Simulation summary

r²SCAN run on Mn solute atom at the [001] symmetric tilt Σ5 (310) grain boundary in face-centred cubic Rh, substituting for Rh 1.8 Å from the boundary plane, one solute atom per 0.91 nm² (remark: this method missed its lab check) finished: segregation energy relative to a substitutional site in bulk Rh (negative = favorable segregation) = -0.04 eV